First-principles data

We ran r2SCAN+rVV10//rev-vdW-DF2 on the reaction Ir(acac)(CO)2* → Ir(acac)(CO)* + CO* on Ir(111) precovered with 7.4 Si per nm² (1.61 nm² cell, acac: acetylacetonate) (remark: the same calculation in rev-vdW-DF2 missed its lab check on clean surfaces' barriers; only an estimate, as no saddle converged) and found that its activation barrier from the adsorbed reactant is 0.67 eV, its energy of the transition state relative to the gas-phase reactant is -2.11 eV and its energy of the transition state less that on the clean surface, both relative to the gas is 1.10 eV.
We ran HISS on an As vacancy near the interface of Al2O3 on cation-terminated In0.5Ga0.5As(001) (4.8 Å into the In0.5Ga0.5As from interface 2, the lower cation-terminated (001) face of In0.5Ga0.5As against Al2O3, at a site bonded to 2 Ga + 2 In) (remark: one site in one model; one charge is only metastable; the defect moves or rebonds away from this site; not converged with the cell's size; the same calculation in HSE06 missed its lab check) and found that its transition level above valence band of In0.5Ga0.5As (-1/-3) is 1.26 eV.
When the ligand transfer F* + Si(CH3)4 → CH3* + SiF(CH3)3, which hands CH3 to a top Hf atom (originally bonded to 5 F and 3 O) on surface-fluorinated monoclinic HfO2(-111) (F coverage: 18.3 atoms/nm²) (1.31 nm² supercell) is calculated with r2SCAN+rVV10 (remark: this method missed its lab check on barriers; a higher saddle may lie on the way; other bonds change too; the product has a lower form; the starting site has a lower form; the surface is metastable, as it has a lower form), the overall barrier (largest rise from any state to a later one, desorption included) is 1.91 eV.
When an isolated neutral Ag–Bi atom pair (zero of energy at infinitely separated atoms, lowest electronic state obtained) is calculated with scalar-relativistic CCSD(T) (remark: not checked against measurements; lacks spin-orbit coupling, which matters here), the interaction energy (2 Å apart) is 2.637 eV, the interaction energy (2.2 Å apart) is -0.094 eV and the interaction energy (2.4 Å apart) is -1.155 eV.
We ran r2SCAN+rVV10//rev-vdW-DF2 on BH2F* → BHF* + H* on Rh(211) (remark: not checked against measurements; the slab's lower magnetic state isn't used) and found that its reaction energy (each species adsorbed separately) is 0.59 eV.
When a (131)-oriented orthorhombic TiSi2 surface (space group Fddd) (outer planes as cut: TiSi2/TiSi2/TiSi2/TiSi2 at depths of 0.0/0.6/2.3/2.9 Å, axes: 4.8 × 8.3 × 8.5 Å) is calculated with optB88-vdW//rev-vdW-DF2 (remark: not checked against measurements), the work function is 4.4 eV. In the lab, TiSi2 (Fddd) shows a work function of 3.95 eV.
When an adlayer of atomic Rh on Si-terminated MnP-type RhSi(011) (axes b < a < c) (1.58 nm² cell) is calculated with rev-vdW-DF2 (remark: not checked against measurements; the surface itself rearranges), the mean formation energy per adsorbate (12.6 per nm², against Rh(s)) is 0.32 eV, the mean formation energy per adsorbate (17.7 per nm², against Rh(s)) is 0.31 eV and the mean formation energy per adsorbate (20.2 per nm², against Rh(s)) is 0.32 eV.
When an O atom (bonded to 2 In and 1 Ga; 2.69 Å from the defect) at an O vacancy holding two H (charge +2; as one H on metal and a hydroxyl; the missing O was bonded to 2 In and 2 Zn; nearest metals Zn at 1.9 Å, In at 2.2 Å, In at 2.2 Å, Zn at 2.6 Å and Zn at 3.5 Å) in non-crystalline In–Ga–Zn oxide with [In]:[Ga]:[Zn] = 2:1:1 is calculated with LAK on r2SCAN geometries (remark: such values missed their lab check; a learned potential made the glass), the quadrupole coupling C_Q of ¹⁷O is 4.58 MHz.
We ran r2SCAN+rVV10 on the noncentrosymmetric orthorhombic Pca2₁ polymorph of ZrO2 ((011) film, εxx = εyy = -3%) and found that its mean Born effective charge of Zr is 5.38 e and its mean Born effective charge of O is -2.69 e.
We ran r2SCAN+rVV10//rev-vdW-DF2 on CC(O)O* dissociation into CO2* and C* on Mo(110) (remark: the same calculation in rev-vdW-DF2 missed its lab check) and found that its activation barrier from the adsorbed reactant is 1.17 eV.
We ran PBEsol on rescaled r2SCAN geometries on O trapped at a vacancy of Ir in IrSi (space group Pnma) (O next to 2 Si and 1 Ir) (remark: not checked against measurements) and found that its binding energy of interstitial O to the vacancy (positive if they attract, without zero-point energy) is 2.28 eV and its binding energy of interstitial O to the vacancy (positive if they attract, with zero-point energy from r2SCAN) is 2.30 eV.
When an isolated pair of neutral As and In atoms (lowest electronic state found, relative to the separate atoms) is calculated with scalar-relativistic ωB97M-V (remark: not checked against measurements), the interaction energy (2.2 Å apart) is -0.878 eV and the interaction energy (2.4 Å apart) is -1.439 eV.
We ran optB88-vdW//r2SCAN+rVV10 on the reaction SiH2(NEt2)2 → SiH(NEt2)2* + H* (SiH2(NEt2)2 = bis(diethylamino)silane) at a full inhibitor layer of aniline (bound by aniline → C6H6N* + ½ H2; 1.9 per nm²) on bare Ru(0001) (1.57 nm² cell) (remark: not checked against measurements) and found that its transition-state energy (relative to the separated reactants) is -1.92 eV, its activation barrier (from the adsorbed state) is 0.02 eV and its reaction energy (from the separated reactants to the adsorbed products) is -1.99 eV.
We ran r2SCAN+rVV10 on the reaction NH2* + H* → NH* + H2(g) (elimination from an adsorbed fragment; the group's H leaves with the other site's H) at two neighbouring top atoms (Al-NH2 and Al-H) on AlN(0001) with co-adsorbed H on surrounding sites (3/4 ML H, 1.00 nm² supercell) (remark: the surface rearranged as it relaxed) and found that its Bader charge of the reacting Al atom at the transition state is 2.50 e and its Bader charge of the reacting N atom at the transition state is -1.87 e.
When tetrakis(dimethylamido)hafnium adsorbed on a full inhibitor layer of N,N-dimethylaniline (bound by PhNMe2 → C8H10N* + ½ H2; 2.0 per nm²), less one molecule per cell, on bare W(110) (1.48 nm² cell, gas at 10 Pa) is calculated with transition-state theory on optB88-vdW//r2SCAN+rVV10 (remark: not checked against measurements; with estimated vibrations), the log10 of the equilibrium fractional coverage by the intact molecule, ignoring reactions (250 °C) is -10.0.
We ran GGA-PBEsol on the band of the torsion of CH3 bonded to Si (mixed with the motion of the slab's own bonds; 2 modes per cell) at the reacting site after the step O-H* + SiMe3(NMe2) → O-SiMe3* + HNMe2 on hydroxylated MgO(111), with 13.1 bridging OH per nm² (0.9 nm² surface cell) (remark: not checked against measurements; the product may have lower forms; less sure, as it couples to atoms that were held) and found that its infrared intensity (per cell, field normal to the surface) is 0.0 km/mol.
When gaseous Pt(PF3)3⁺ (doublet, cation of: tris(trifluorophosphine)platinum) is calculated with ωB97X-D3(BJ), the Hirshfeld charge on the Pt atom is 0.14 e, the least positive Hirshfeld charge on one trifluorophosphine ligand is 0.28 e, the most positive Hirshfeld charge on one trifluorophosphine ligand is 0.29 e, the Hirshfeld spin population on the Pt atom is 0.61, the lowest Hirshfeld spin population on one trifluorophosphine ligand is 0.11 and the highest Hirshfeld spin population on one trifluorophosphine ligand is 0.17.
When an isolated neutral C–La atom pair (zero of energy at infinitely separated atoms, lowest electronic state obtained) is calculated with scalar-relativistic Hartree-Fock (remark: not checked against measurements), the interaction energy (0.45 Å apart) is 942.5 eV, the interaction energy (0.5 Å apart) is 698.1 eV, the interaction energy (0.6 Å apart) is 400.5 eV, the interaction energy (0.7 Å apart) is 244.8 eV, the interaction energy (0.8 Å apart) is 155.8 eV and the interaction energy (0.9 Å apart) is 99.17 eV.
We ran r²SCAN on a (111)-oriented tetragonal AlTi surface (space group P4/mmm) (L10 structure, 16.2 Å slab, relaxed in the 1×1 cell, cut between atomic planes 2.31 Å apart, with Ti and Al outermost on both sides, for the Ti atom 0.16 Å below the outermost atom) (remark: r2SCAN probably overstates the clean faces' magnetism) and found that its outward displacement from the bulk site is -0.08 Å, its lateral displacement from the bulk site is 0.07 Å, its Bader charge is 0.71 e, its shortest Ti-Ti distance is 2.697 Å and its atomic magnetic moment is 0.94 μB.
We ran LAK ΔSCF on r2SCAN geometries on an O atom (neighbours Ga at 1.85 Å (which has 4 O), Ga at 1.85 Å (4 O), In at 2.15 Å (5 O)) in amorphous In-Ga-Zn oxide (In:Ga:Zn = 2:2:1) (defect-free, quenched sample 4) (remark: not checked against measurements; a learned potential made the glass) and found that its core-level O 1s binding-energy shift (relative to its element's mean in the defect-free film) is 0.36 eV.
We ran ωB97M-V/SMD//B3LYP-D4 with no outer waters on aqueous [Cr(HO2)3(H2O)3] (octahedral, quartet, ligand bound by 3 O, protonated at O ×3; ligand, in any protonation state: peroxide) and found that its lowest Wiberg bond order from Cr to the ligand's O is 0.54, its highest Wiberg bond order from Cr to the ligand's O is 0.55, its lowest Wiberg bond order from Cr to water is 0.24 and its highest Wiberg bond order from Cr to water is 0.25.
When AlCl3 adsorbed on α-quartz SiO2(0001) with 9.7 × 10¹⁴ geminal silanols per cm² (coverage 0.70 × 10¹⁴ cm⁻², molecular state) is calculated with RPA+rSE@PBEsol//r2SCAN+rVV10 (remark: not checked against measurements; counts from the monomer, though the vapour can be largely dimers), the adsorption energy (negative if bound) is -1.53 eV.
When the gas-phase reaction SnMe3(NEtMe) → SnHMe3 + MeN=CHMe is calculated with r2SCAN-D4//PBE0-D3(BJ) (remark: not checked against measurements), the reaction enthalpy at 298 K is 70.2 kJ/mol.
When a short-circuited Mo(111)/wurtzite AlN(0001)/Mo(111) capacitor (sharp-interface monodomain model, 8 cation planes, Mo (bcc, Im-3m) strained to the film's in-plane cell) is calculated with r2SCAN+rVV10 (remark: not checked against measurements), the lower principal strain of the electrode to fit the film (positive if tensile) is 4.7 % and the higher principal strain of the electrode to fit the film (positive if tensile) is 4.7 %.
When the gas-phase dissociative ionization e⁻ + SiMe2(NMe2)2 → SiMe2(NMe2) + NMe2⁺ + 2 e⁻ is calculated with B2GP-PLYP-D3(BJ)//ωB97X-D3(BJ) (remark: not checked against measurements; a ground state's spin is unsure; the ion is taken intact, though it has a lower isomer), the thermochemical threshold energy at 0 K is 12.89 eV.
When the aqueous GaCl2(H2O)-PH2 + HCl reaction (Ga–P cleavage, GaP cluster model) (reactants plus 3 explicit H2O, preformed etchant complex conc. 1 M, incoming group attaches to the metal first) is calculated with ωB97M-V/C-PCM//B3LYP-D4 (remark: this method missed its lab check; in ωB97M-V/SMD it lies below a neighboring minimum, so is no barrier from that side; includes the metal's uptake of water; the metal may hold too few waters), the Gibbs energy of the third transition state relative to the separated reactants (Ga-P breaks, 25 °C) is -33.9 kJ/mol.
When CH3(ads) on NiAl(110) with Al/Ni termination is calculated with optB88-vdW//rev-vdW-DF2 (remark: the same calculation in rev-vdW-DF2 missed its lab check), the adsorption energy (negative if bound) is -1.59 eV and the formation energy (against CH4(g) and H2(g)) is 0.82 eV.
We ran HSE06 on r2SCAN geometries on an O atom (neighbours In at 2.07 Å (which has 5 O), In at 2.18 Å (4 O), In at 2.25 Å (5 O), In at 2.44 Å (6 O); 3.7 Å from the defect) at interstitial H (charge -1; as H on metal; nearest metals In at 1.7 Å, Zn at 3.2 Å, Ga at 3.4 Å, Ga at 3.7 Å and Zn at 3.8 Å) in amorphous InGaZnO4 of low density (4.75 g/cm³) (remark: such values missed their lab check; a learned potential made the glass; usually not the lowest form at this charge) and found that its quadrupole coupling C_Q of ¹⁷O is -2.61 MHz and its field-gradient asymmetry η is 0.37.
We ran CCSD(T)//ωB97X-D3(BJ) on the dissociative attachment process e + MoH2Cl → H⁻ + MoHCl in the gas phase (remark: not checked against measurements) and found that its thermochemical threshold energy at 0 K is 1.73 eV.
We ran rev-vdW-DF2 on the reaction Si2* → 2 Si* on Si-terminated tetragonal WSi2(112) (remark: this method missed its lab check; the surface itself rearranges; the saddle has no imaginary mode on a rigid slab) and found that its activation barrier from the adsorbed reactant is 0.25 eV.
When P21/c Hf0.5Zr0.5O2 co-doped with 6.25% Gd and 6.25% Ga on the cation sublattice, charge-compensated by vacancies on 3.12% of O sites (zero pressure, one Hf14Zr14Gd2Ga2O62 SQS) is calculated with r2SCAN+rVV10, the mean Bader charge of Gd is 2.21 e, the mean Bader charge of Hf is 2.71 e, the mean Bader charge of Zr is 2.68 e, the mean Bader charge of Ga is 1.99 e and the mean Bader charge of O is -1.35 e.
When gas-phase dissociative attachment (e + W(C6H6) → C6H6 + W⁻) is calculated with r2SCAN-D4//ωB97X-D3(BJ) (remark: not checked against measurements; a ground state's spin is unsure), the thermochemical threshold energy at 0 K is 1.08 eV.